{"compound": "Y5Si2O12", "space_group": "#12", "method": "DFT-HSE06", "volume [Å³ per atom]": 12}
{"compound": "AgAlSiTe4", "space_group": "#82", "method": "DFT-r2SCAN", "volume [Å³ per atom]": 31}
{"compound": "MgZnSSe", "space_group": "#25", "system": "-1% biaxial strain in the (001) plane", "method": "CHGNet 0.3.0 (machine-learned potential)", "volume [Å³ per atom]": 23}
{"compound": "Ga5AlAs2Sb4", "space_group": "#156", "method": "MACE-MPA-0 (machine-learned potential)", "volume [Å³ per atom]": 28}